## La2Pt4GaAs3 [No. 115]
r²SCAN results
ε′(633 nm): 2.3
Im(ε) at 633 nm: 17

## FrPtTl [C2/m]
r²SCAN results
avg. Bader charge (Fr): 0.70 e
avg. Bader charge (Pt): -0.81 e
avg. Bader charge (Tl): 0.12 e

## Ga2AlVO6 [No. 15]
r2SCAN+U results
Ga-site Vzz: -4.07 ×10²¹ V/m²
quadrupole asymmetry parameter for gallium: 0.29
Ga quadrupolar coupling constant CQ (absolute value): 16.8 MHz
Ga NQR frequency ν_NQR (highest line): 8.53 MHz
Al-site Vzz: -0.93 ×10²¹ V/m²
quadrupole asymmetry parameter for aluminum: 0.56

## NaLi2IrCl6 [No. 146]
HSE06 results
theoretical band-gap energy: 3.68 eV